| compound | space group | method | unscreened Drude plasma energy [eV] | smallest eigenvalue of the unscreened plasma frequency tensor [eV] | lowest plasmon frequency [eV] | transparency window width above the plasmon energy [eV] | solar absorptance at zero transmittance [%] | light transmittance τv of a 10 nm layer [%] |
|---|---|---|---|---|---|---|---|---|
| Ru2GaGe | P4/mmm | r2SCAN meta-GGA | 7.10 | 7.01 | 1.67 | 0.00 | 40 | 34 |